Relaxed structures from a DFT study of an N vacancy near the interface of pseudomorphic Al0.5Ga0.5N on GaN(0001)

They can include metastable forms and reference structures, such as a clean host or a free molecule. Learned potentials proposed many of the starting structures, and made any amorphous part.

A periodic cell (Al80Ga240N319, charge -1), relaxed in HSE06:
639
Lattice="12.7344 11.0283 0 -12.7344 11.0283 0 0 0 25.6158" pbc="T T T"
N 0.001 1.84 0.721
N -4.778 4.595 0.683
N -1.591 4.597 0.723
N 1.589 4.595 0.676
N 4.777 4.598 0.72
N -6.37 7.351 0.68
N -3.182 7.353 0.725
N -0.003 7.352 0.679
N 3.185 7.355 0.722
N 6.365 7.353 0.679
N -11.141 10.111 0.721
N -7.961 10.108 0.676
N -4.773 10.11 0.722
N -1.594 10.108 0.68
N 1.593 10.111 0.725
N 4.772 10.109 0.682
N 7.96 10.112 0.728
N 11.14 10.109 0.68
N -9.553 12.866 0.675
N -6.364 12.868 0.72
N -3.185 12.865 0.678
N 0.002 12.868 0.726
N 3.181 12.866 0.683
N 6.368 12.869 0.728
N 9.548 12.866 0.681
N -4.777 15.623 0.677
N -1.59 15.625 0.726
N 1.59 15.623 0.683
N 4.777 15.625 0.728
N -3.182 18.382 0.727
N -0.002 18.38 0.681
N 3.185 18.382 0.724
Ga -3.189 3.674 1.336
Ga 0.004 3.679 1.343
Ga 3.178 3.674 1.328
Ga -4.781 6.431 1.336
Ga -1.587 6.436 1.348
Ga 1.586 6.431 1.331
Ga 4.78 6.438 1.343
Ga -9.547 9.194 1.344
Ga -6.372 9.187 1.331
Ga -3.179 9.193 1.347
Ga -0.006 9.187 1.334
Ga 3.188 9.194 1.347
Ga 6.362 9.189 1.335
Ga 9.556 9.195 1.349
Ga -7.964 11.945 1.328
Ga -4.769 11.95 1.343
Ga -1.597 11.945 1.334
Ga 4.77 11.946 1.337
Ga 11.138 11.945 1.333
Ga -11.138 11.951 1.343
Ga 1.597 11.951 1.349
Ga -6.361 14.708 1.341
Ga -3.188 14.702 1.332
Ga 0.005 14.708 1.349
Ga 3.178 14.703 1.337
Ga -4.78 17.46 1.333
Ga -1.586 17.466 1.349
Ga 1.587 17.46 1.336
Ga 4.78 17.466 1.349
Ga -0.005 20.217 1.333
Ga 7.964 11.952 1.351
Ga 6.372 14.709 1.351
N -3.183 3.677 3.297
N 0.003 3.679 3.297
N 3.184 3.679 3.287
N -4.775 6.433 3.297
N -1.588 6.435 3.303
N 1.591 6.436 3.29
N 4.78 6.44 3.297
N -9.547 9.193 3.297
N -6.365 9.189 3.291
N -3.179 9.191 3.303
N 0 9.191 3.295
N 3.187 9.194 3.303
N 6.368 9.194 3.295
N 9.556 9.195 3.304
N -7.956 11.947 3.287
N -4.767 11.948 3.297
N -1.59 11.947 3.294
N 4.776 11.949 3.298
N 11.143 11.948 3.293
N -11.138 11.951 3.296
N 1.596 11.951 3.305
N 7.964 11.952 3.306
N -6.36 14.709 3.294
N -3.181 14.706 3.293
N 0.005 14.708 3.305
N 3.184 14.706 3.298
N 6.371 14.708 3.307
N -4.774 17.464 3.293
N -1.586 17.466 3.304
N 1.592 17.464 3.297
N 4.779 17.465 3.305
N 0 20.22 3.293
Ga 0.002 1.84 3.929
Ga -4.771 4.597 3.94
Ga -1.589 4.595 3.935
Ga 1.592 4.598 3.928
Ga 4.78 4.599 3.921
Ga -6.364 7.354 3.938
Ga -3.182 7.352 3.935
Ga 0.003 7.354 3.936
Ga 3.184 7.354 3.929
Ga 6.372 7.357 3.933
Ga -11.14 10.111 3.929
Ga -7.956 10.109 3.928
Ga -4.774 10.109 3.93
Ga -1.589 10.111 3.936
Ga 1.593 10.111 3.933
Ga 4.779 10.113 3.937
Ga 7.962 10.113 3.934
Ga 11.148 10.114 3.939
Ga -9.546 12.87 3.926
Ga -6.362 12.869 3.921
Ga -3.179 12.869 3.933
Ga 0.002 12.868 3.933
Ga 3.187 12.87 3.938
Ga 6.369 12.869 3.936
Ga 9.557 12.869 3.94
Ga -4.77 15.627 3.931
Ga -1.589 15.627 3.933
Ga 1.595 15.629 3.939
Ga 4.777 15.627 3.937
Ga -3.181 18.384 3.933
Ga 0.004 18.387 3.939
Ga 3.185 18.384 3.935
N 0.006 1.842 5.883
N -4.769 4.597 5.897
N -1.585 4.595 5.893
N 1.591 4.601 5.88
N 4.787 4.605 5.874
N -6.363 7.353 5.895
N -3.179 7.351 5.894
N 0.003 7.354 5.893
N 3.186 7.356 5.887
N 6.374 7.36 5.889
N -11.137 10.114 5.883
N -7.954 10.105 5.881
N -4.77 10.11 5.888
N -1.588 10.111 5.893
N 1.595 10.112 5.892
N 4.779 10.114 5.894
N 7.965 10.115 5.892
N 11.151 10.116 5.896
N -9.54 12.873 5.879
N -6.353 12.872 5.874
N -3.174 12.871 5.889
N 0.005 12.87 5.892
N 3.188 12.871 5.896
N 6.372 12.871 5.895
N 9.56 12.869 5.897
N -4.766 15.63 5.887
N -1.585 15.63 5.891
N 1.597 15.63 5.896
N 4.779 15.629 5.896
N -3.177 18.387 5.89
N 0.007 18.389 5.896
N 3.187 18.387 5.893
Ga -3.175 3.679 6.535
Ga 0.007 3.673 6.533
Ga 3.191 3.691 6.501
Ga -4.771 6.435 6.532
Ga -1.587 6.43 6.533
Ga 1.596 6.434 6.526
Ga 4.782 6.439 6.521
Ga -9.55 9.199 6.533
Ga -6.364 9.193 6.527
Ga -3.18 9.19 6.529
Ga 0.004 9.191 6.529
Ga 3.187 9.192 6.527
Ga 6.374 9.197 6.527
Ga 9.558 9.197 6.53
Ga -7.942 11.946 6.501
Ga -4.767 11.949 6.521
Ga -1.585 11.95 6.527
Ga -11.135 11.952 6.519
Ga 1.596 11.95 6.529
Ga 4.781 11.952 6.53
Ga 7.966 11.953 6.531
Ga 11.156 11.954 6.539
Ga -6.36 14.709 6.516
Ga -3.176 14.709 6.525
Ga 0.005 14.71 6.529
Ga 3.188 14.71 6.532
Ga 6.371 14.709 6.533
Ga -4.768 17.468 6.525
Ga -1.585 17.469 6.529
Ga 1.598 17.47 6.534
Ga 4.776 17.469 6.534
Ga 0.011 20.23 6.538
N 3.196 3.71 8.441
N -7.923 11.94 8.441
N -3.174 3.68 8.491
N 0.011 3.667 8.491
N -4.771 6.434 8.489
N -1.585 6.425 8.493
N 1.596 6.437 8.482
N 4.785 6.446 8.477
N -9.553 9.206 8.491
N -6.361 9.191 8.483
N -3.177 9.187 8.488
N 0.004 9.19 8.485
N 3.187 9.194 8.486
N 6.374 9.2 8.483
N 9.558 9.198 8.486
N -4.758 11.947 8.478
N -1.581 11.948 8.483
N -11.12 11.961 8.464
N 1.598 11.95 8.488
N 4.781 11.953 8.487
N 7.968 11.955 8.489
N 11.164 11.956 8.493
N -6.355 14.71 8.472
N -3.173 14.709 8.48
N 0.007 14.71 8.488
N 3.188 14.711 8.488
N 6.37 14.711 8.492
N -4.767 17.469 8.48
N -1.583 17.471 8.487
N 1.599 17.472 8.49
N 4.773 17.472 8.494
N 0.017 20.236 8.493
Ga -9.51 12.889 9.047
Ga -4.766 4.596 9.125
Ga -1.575 4.583 9.139
Ga 1.6 4.593 9.116
Ga 4.785 4.604 9.106
Ga -3.177 7.346 9.127
Ga -6.363 7.357 9.124
Ga 0.006 7.35 9.122
Ga 3.187 7.353 9.119
Ga 6.376 7.362 9.116
Ga -7.955 10.117 9.116
Ga -4.771 10.109 9.12
Ga -1.586 10.11 9.119
Ga 1.594 10.11 9.122
Ga 4.781 10.114 9.119
Ga 7.966 10.117 9.124
Ga 11.154 10.118 9.127
Ga -6.353 12.869 9.106
Ga -3.172 12.871 9.115
Ga 0.006 12.871 9.122
Ga 3.19 12.873 9.121
Ga 6.373 12.872 9.125
Ga 9.569 12.869 9.127
Ga -4.766 15.63 9.113
Ga -1.585 15.632 9.122
Ga 1.598 15.636 9.123
Ga 4.777 15.634 9.128
Ga -3.177 18.389 9.123
Ga 0.01 18.399 9.125
Ga 3.183 18.403 9.138
Ga 0.038 1.828 9.16
Ga -11.133 10.148 9.16
N -9.419 12.941 10.938
N 0.058 1.805 11.116
N -4.767 4.595 11.081
N -1.569 4.572 11.1
N 1.599 4.591 11.071
N 4.804 4.625 11.061
N -3.177 7.34 11.087
N 0.005 7.348 11.078
N -6.363 7.356 11.079
N 3.182 7.352 11.079
N 6.379 7.368 11.071
N -7.956 10.116 11.072
N -4.771 10.104 11.08
N -1.586 10.108 11.076
N 1.589 10.109 11.081
N 4.776 10.115 11.076
N 7.958 10.116 11.082
N 11.143 10.113 11.075
N -11.142 10.177 11.115
N -6.325 12.873 11.061
N -3.163 12.87 11.071
N 0.004 12.869 11.081
N 3.187 12.874 11.077
N 6.367 12.872 11.084
N 9.566 12.866 11.078
N -4.758 15.633 11.068
N -1.586 15.63 11.08
N 1.597 15.637 11.079
N 4.772 15.637 11.088
N -3.182 18.386 11.081
N 0.007 18.399 11.076
N 3.176 18.413 11.1
Ga 0.032 3.625 11.747
Ga -3.175 3.668 11.727
Ga 3.213 3.689 11.68
Ga -4.778 6.431 11.722
Ga -1.58 6.412 11.715
Ga 1.592 6.418 11.718
Ga 4.788 6.447 11.703
Ga -9.578 9.245 11.747
Ga -6.377 9.196 11.719
Ga -3.179 9.182 11.708
Ga -0.001 9.181 11.719
Ga 3.185 9.19 11.707
Ga 6.369 9.198 11.719
Ga 9.557 9.199 11.713
Ga -4.754 11.948 11.703
Ga -1.585 11.945 11.718
Ga 1.597 11.95 11.708
Ga 11.171 11.947 11.732
Ga -7.931 11.965 11.68
Ga 4.775 11.951 11.72
Ga 7.97 11.956 11.712
Ga -6.352 14.711 11.693
Ga -3.177 14.707 11.715
Ga 0.006 14.712 11.709
Ga 3.181 14.712 11.722
Ga 6.368 14.714 11.712
Ga -4.772 17.466 11.716
Ga -1.583 17.475 11.71
Ga 1.588 17.479 11.726
Ga 4.766 17.485 11.716
Ga 0.012 20.248 11.731
Ga -10.943 12.062 11.873
N -6.325 14.725 13.649
N 0.063 3.556 13.704
N -3.222 3.653 13.694
N 3.185 3.698 13.653
N -4.817 6.416 13.69
N -1.554 6.408 13.67
N 1.552 6.39 13.686
N 4.809 6.462 13.658
N -6.422 9.177 13.686
N -3.156 9.192 13.664
N -0.036 9.158 13.687
N 3.204 9.2 13.662
N 6.324 9.175 13.687
N 9.547 9.194 13.667
N -9.623 9.308 13.703
N -7.937 11.937 13.653
N -1.618 11.922 13.686
N 4.731 11.929 13.687
N 11.03 11.899 13.681
N -4.728 11.956 13.657
N 1.619 11.96 13.663
N 7.959 11.968 13.667
N -3.213 14.678 13.683
N 0.03 14.719 13.664
N 3.147 14.69 13.689
N 6.383 14.734 13.667
N -4.813 17.44 13.684
N 1.55 17.448 13.693
N -1.577 17.461 13.665
N 4.773 17.512 13.671
N -0.101 20.151 13.681
Al -9.55 12.866 14.079
Ga -1.558 4.526 14.285
Al 1.588 4.548 14.259
Al -4.781 4.595 14.27
Ga 4.792 4.605 14.269
Ga -3.177 7.331 14.278
Al -0.004 7.329 14.267
Ga 3.177 7.338 14.274
Al -6.384 7.36 14.268
Al 6.363 7.355 14.265
Al -7.999 10.129 14.259
Ga -4.784 10.103 14.274
Al -1.598 10.098 14.265
Ga 1.587 10.103 14.279
Al 4.762 10.106 14.266
Ga 7.945 10.114 14.282
Al 11.108 10.093 14.271
Ga -6.347 12.87 14.269
Al -3.18 12.858 14.265
Ga 0.001 12.865 14.28
Al 3.174 12.868 14.268
Ga 6.351 12.875 14.282
Al 9.525 12.859 14.272
Al -4.775 15.62 14.261
Ga -1.595 15.616 14.28
Al 1.587 15.63 14.269
Ga 4.762 15.648 14.28
Ga -3.191 18.375 14.281
Al -0.021 18.369 14.271
Ga 3.141 18.448 14.285
Ga 0.034 1.568 14.364
Ga -11.361 10.279 14.362
N -9.637 12.817 16.045
N -4.818 4.575 16.167
N -1.574 4.606 16.244
N 1.547 4.566 16.16
N 4.796 4.601 16.231
N -6.409 7.334 16.165
N -0.038 7.326 16.164
N 6.325 7.328 16.163
N -3.161 7.363 16.238
N 3.204 7.362 16.235
N -8.006 10.086 16.159
N -4.755 10.121 16.234
N -1.63 10.085 16.162
N 1.612 10.121 16.238
N 4.731 10.087 16.164
N 7.97 10.123 16.244
N 11.087 10.08 16.177
N -3.223 12.841 16.162
N 3.141 12.846 16.165
N 9.493 12.843 16.173
N -6.35 12.879 16.23
N 0.022 12.878 16.24
N 6.379 12.883 16.242
N -4.814 15.598 16.16
N -1.572 15.63 16.241
N 1.551 15.602 16.167
N 4.794 15.641 16.24
N -0.05 18.347 16.172
N -3.168 18.388 16.243
N 3.201 18.393 16.244
N -0.022 1.858 16.33
N -11.138 10.083 16.329
Ga 3.157 3.637 16.76
Ga -3.202 3.665 16.808
Al -0.012 3.673 16.809
Ga -4.794 6.427 16.804
Al -1.595 6.428 16.798
Ga 1.577 6.413 16.799
Al 4.77 6.425 16.796
Al -9.56 9.185 16.809
Ga -6.391 9.189 16.799
Al -3.187 9.188 16.796
Ga -0.016 9.176 16.803
Al 3.179 9.186 16.799
Ga 6.345 9.179 16.806
Al 9.538 9.185 16.807
Al -11.174 11.931 16.788
Ga -8.006 11.944 16.759
Al -4.783 11.945 16.795
Ga -1.608 11.936 16.804
Al 1.589 11.946 16.802
Ga 4.754 11.939 16.807
Al 7.945 11.947 16.806
Ga 11.1 11.931 16.831
Al -6.371 14.7 16.793
Ga -3.201 14.692 16.804
Al -0.002 14.703 16.803
Ga 3.166 14.699 16.806
Al 6.362 14.708 16.802
Ga -4.795 17.449 16.805
Al -1.6 17.454 16.806
Ga 1.572 17.456 16.808
Al 4.769 17.466 16.799
Ga -0.037 20.194 16.831
N 3.144 3.643 18.736
N 0.024 3.703 18.71
N 4.8 6.446 18.692
N -1.566 6.451 18.696
N -9.517 9.2 18.709
N -3.157 9.207 18.693
N 3.209 9.206 18.695
N 9.568 9.202 18.705
N -8.008 11.93 18.736
N -11.112 11.966 18.697
N -4.75 11.963 18.692
N 1.618 11.963 18.697
N 7.978 11.963 18.703
N -6.34 14.72 18.69
N 0.027 14.719 18.699
N 6.392 14.722 18.699
N -1.569 17.473 18.703
N 4.802 17.478 18.697
N -3.225 3.655 18.771
N -4.815 6.414 18.766
N 1.555 6.41 18.762
N -6.406 9.172 18.762
N -0.038 9.167 18.765
N 6.323 9.166 18.768
N -1.631 11.925 18.765
N 4.733 11.925 18.768
N 11.088 11.918 18.791
N -3.224 14.68 18.765
N 3.144 14.683 18.768
N -4.818 17.436 18.766
N 1.551 17.439 18.771
N -0.054 20.189 18.791
Ga -0.001 1.84 19.32
Al -4.789 4.591 19.334
Ga -1.592 4.598 19.336
Al 1.583 4.585 19.323
Ga 4.771 4.589 19.317
Al -6.381 7.349 19.33
Al -0.012 7.343 19.329
Al 6.351 7.343 19.331
Ga -3.182 7.354 19.331
Ga 3.184 7.352 19.329
Ga -11.143 10.11 19.32
Al -7.973 10.108 19.323
Ga -4.775 10.111 19.328
Al -1.604 10.101 19.33
Ga 1.592 10.109 19.332
Al 4.76 10.102 19.333
Ga 7.954 10.11 19.337
Al 11.12 10.098 19.348
Al -9.567 12.858 19.326
Ga -6.374 12.865 19.317
Al -3.198 12.858 19.33
Ga 0.001 12.867 19.334
Al 3.169 12.86 19.334
Ga 6.364 12.869 19.336
Al 9.531 12.86 19.342
Al -4.79 15.614 19.33
Ga -1.592 15.622 19.335
Al 1.579 15.617 19.335
Ga 4.776 15.627 19.334
Ga -3.186 18.379 19.337
Al -0.017 18.369 19.342
Ga 3.185 18.381 19.337
N -4.818 4.575 21.228
N 1.556 4.572 21.221
N -6.408 7.331 21.225
N -0.04 7.329 21.224
N 6.325 7.329 21.225
N -7.998 10.091 21.221
N -1.632 10.086 21.225
N 4.733 10.087 21.227
N 11.097 10.084 21.239
N -9.59 12.844 21.222
N -3.224 12.842 21.224
N 3.142 12.844 21.228
N 9.505 12.846 21.235
N -4.816 15.599 21.224
N 1.551 15.599 21.229
N -0.042 18.353 21.235
N 0.023 1.853 21.292
N -1.569 4.612 21.299
N 4.799 4.609 21.285
N -3.159 7.368 21.295
N 3.209 7.368 21.293
N -11.119 10.124 21.292
N -4.75 10.124 21.292
N 1.617 10.124 21.296
N 7.98 10.124 21.3
N -6.344 12.88 21.285
N 0.025 12.881 21.297
N 6.389 12.883 21.299
N -1.568 15.636 21.298
N 4.8 15.639 21.298
N -3.161 18.394 21.3
N 3.208 18.394 21.3
Ga -3.201 3.67 21.865
Al 0.001 3.676 21.857
Ga 3.169 3.667 21.858
Ga -4.791 6.427 21.862
Al -1.592 6.435 21.864
Ga 1.577 6.423 21.858
Al 4.774 6.432 21.859
Al -9.551 9.193 21.857
Ga -6.383 9.184 21.858
Al -3.184 9.191 21.862
Ga -0.015 9.181 21.861
Al 3.183 9.19 21.864
Ga 6.35 9.181 21.863
Al 9.547 9.189 21.87
Al -11.144 11.947 21.856
Ga -7.975 11.941 21.858
Al -4.777 11.948 21.858
Ga -1.608 11.938 21.861
Al 1.591 11.948 21.865
Ga 4.759 11.939 21.865
Al 7.956 11.948 21.869
Ga 11.126 11.941 21.861
Al -6.369 14.703 21.856
Ga -3.2 14.695 21.861
Al 0 14.704 21.866
Ga 3.168 14.697 21.864
Al 6.366 14.706 21.867
Ga -4.792 17.452 21.862
Al -1.593 17.46 21.868
Ga 1.577 17.452 21.866
Al 4.775 17.463 21.865
Ga -0.015 20.21 21.861
N -3.222 3.657 23.825
N 0.032 3.696 23.756
N 3.147 3.656 23.818
N -4.812 6.413 23.822
N 1.555 6.413 23.819
N -1.56 6.454 23.76
N 4.807 6.452 23.756
N -9.518 9.21 23.756
N -6.404 9.17 23.819
N -3.151 9.21 23.759
N -0.037 9.17 23.821
N 3.215 9.21 23.76
N 6.329 9.169 23.823
N 9.58 9.209 23.765
N -7.995 11.927 23.818
N -1.628 11.926 23.821
N 4.738 11.927 23.825
N 11.105 11.928 23.823
N -11.11 11.967 23.755
N -4.743 11.967 23.755
N 1.624 11.967 23.761
N 7.989 11.967 23.764
N -6.335 14.723 23.753
N -3.221 14.683 23.821
N 0.032 14.723 23.762
N 3.147 14.684 23.825
N 6.399 14.724 23.763
N -4.813 17.44 23.822
N 1.555 17.44 23.825
N -1.561 17.48 23.763
N 4.808 17.481 23.761
N -0.037 20.197 23.823
Ga 0.002 1.841 24.384
Al -4.782 4.593 24.399
Ga -1.589 4.598 24.386
Al 1.585 4.592 24.392
Ga 4.778 4.597 24.383
Al -6.373 7.35 24.397
Al -0.006 7.349 24.395
Al 6.36 7.349 24.395
Ga -3.181 7.355 24.388
Ga 3.186 7.354 24.385
Ga -11.14 10.112 24.384
Al -7.965 10.106 24.393
Ga -4.773 10.111 24.385
Al -1.598 10.106 24.396
Ga 1.594 10.111 24.389
Al 4.768 10.107 24.398
Ga 7.96 10.112 24.391
Al 11.136 10.107 24.396
Al -9.558 12.863 24.392
Ga -6.365 12.868 24.383
Al -3.19 12.863 24.395
Ga 0.002 12.868 24.389
Al 3.177 12.864 24.399
Ga 6.369 12.869 24.392
Al 9.544 12.864 24.398
Al -4.782 15.62 24.393
Ga -1.589 15.625 24.389
Al 1.586 15.621 24.399
Ga 4.778 15.626 24.391
Ga -3.182 18.382 24.39
Al -0.006 18.378 24.397
Ga 3.186 18.384 24.387
